Calculated properties

According to r2SCAN, TlMnRhSe3 (P63mc) has a magnetization allowing for noncollinear spins of 0.00 T and a net magnetisation per magnetic atom with non-collinear spins allowed of 0.00 μB.